Crystal	Space group	System	Functional	Remark	Result
Ti₂AlC	P6₃/mmc	vacancy-mediated Zr diffusion, occupying the Al lattice site, associated with a missing Al atom	r²SCAN	-	q_Bader(Zr) at the transition state 0.02 e; local magnetic moment on Zr in the transition state 0 Bohr magnetons; transition-state relaxation volume 4.9 Å^3; shortest Zr–Ti separation in the transition-state geometry 2.65 angstrom; shortest Zr–Al separation in the transition-state geometry 2.91 angstrom
AuAl₂	Fm3̄m	vacancy-mediated Zr diffusion, occupying the Al lattice site, associated with a missing Al atom	r²SCAN	-	q_Bader(Zr) at the transition state 1.50 e; local magnetic moment on Zr in the transition state 0 Bohr magnetons; transition-state relaxation volume 5.3 Å^3; shortest Zr–Al separation in the transition-state geometry 2.78 angstrom; shortest Zr–Au separation in the transition-state geometry 2.83 angstrom
monoclinic ZrO₂	-	F–Ga defect pair (F_O–Ga_Zr), charge state -2, at the O site coordinated by 3 Zr at 2.05–2.16 Å	r²SCAN	-	QTAIM charge of a single Zr atom 3.1 Å away from the defect centre 2.66 e; partial charge q from Bader analysis of one O atom 3.2 Å away from the defect center, the lower in signed value of 2 types there -1.37 e; O QTAIM charge (single atom, 3.2 Å from the defect centre, higher-valued of 2 site types there) -1.31 e; QTAIM charge of a single Zr atom 3.3 Å away from the defect centre 2.64 e; O Bader charge (mean of 2 atoms, 3.5 Å from defect centre) -1.35 e; QTAIM charge of a single Zr atom 3.5 Å away from the defect centre 2.63 e
amorphous MoN with one Mo atom replaced by Zr	-	average over sites	r²SCAN	a learned potential made the glass	Q_B(Zr) 1.95 e; QTAIM atomic volume of Zr 11.3 Å^3; magnetic moment on Zr 0 Bohr magnetons; d_min(Zr–X), X = any neighbouring atom 2.12 angstrom
Ge(100)-(2×1), with one H on each dimer atom	-	Zr atom (in C9H17N2Zr; bonded to 2 N and 5 C, and to Ge of the surface) of the adsorbed product of the step Ge-H* + ZrCp(NMe2)3 → Ge-Zr(C5H5)(NMe2)2* + HNMe2, coverage 0.78 per nm²	r²SCAN on r²SCAN+rVV10 geometries	the product may have lower forms	Zr Bader charge (ground state) 2.12 e; Bader charge on Zr in the core-hole state, including the charge of the hole 1.89 e; increase in the adsorbate's Bader electron population with the core hole (an overestimate of the charge transfer) 0.45
HfZrO₄	Pc	Ta–O defect pair (Ta_Hf–Oᵢ), polar orthorhombic phase, Hf and Zr in alternate (001) planes, charge +1, on the O site with 2 Zr at 2.04 to 2.16 Å and 1 Hf at 2.13 Å, atom: Zr with 8 O at 2.09 to 2.34 Å, 2.1 Å from the defect	r²SCAN	-	net Bader charge on Zr in the ground state 2.67 e; Δq_Bader(Zr) relative to the pristine bulk 0.00 e
ZrSiO4	I41/amd	Al on Si's site next to interstitial H, charge 0	r²SCAN	-	QTAIM charge of a single Zr atom 2.7 Å away from the defect centre 2.74 e; QTAIM charge of a single O atom 2.9 Å away from the defect centre -1.49 e; QTAIM charge of a single Si atom 2.9 Å away from the defect centre 3.18 e; QTAIM charge of a single Zr atom 3.1 Å away from the defect centre 2.73 e; O Bader charge (mean of 2 atoms, 3.4 Å from defect centre) -1.49 e; QTAIM charge of a single Zr atom 3.6 Å away from the defect centre 2.75 e
Ti₃SiC₂	P6₃/mmc	vacancy-mediated Zr diffusion, occupying the Si lattice site, associated with a missing Si atom	r²SCAN	-	q_Bader(Zr) at the transition state 0.15 e; local magnetic moment on Zr in the transition state 0 Bohr magnetons; transition-state relaxation volume 8.4 Å^3; shortest Zr–Ti separation in the transition-state geometry 2.52 angstrom; shortest Zr–Si separation in the transition-state geometry 2.65 angstrom; shortest Zr–C separation in the transition-state geometry 3.26 angstrom